Ti3MoAl8 in Amm2, -0.75% uniaxial strain along [100] by DFT (r2SCAN) => longest Ti–X distance (X = first-shell neighbor) 3.078 Å, average lateral strain 0.208 %
TiGeO4 in Cmmm, -1% biaxial strain in the (100) plane by DFT-PBE => longest Ti–X distance (X = first-shell neighbor) 1.991 Å, lattice strain Δd/d0 of the (100) planes 0.395 %
Hf2ZrTiO8 in P2, -2% biaxial strain in the (001) plane by DFT-PBEsol => longest Ti–X distance (X = first-shell neighbor) 2.045 Å, lattice strain Δd/d0 of the (001) planes 2.846 %
HfTi3O8 in Pmmm, -0.8% uniaxial strain along [010] by DFT (r2SCAN) => longest Ti–X distance (X = first-shell neighbor) 2.005 Å, average lateral strain 0.124 %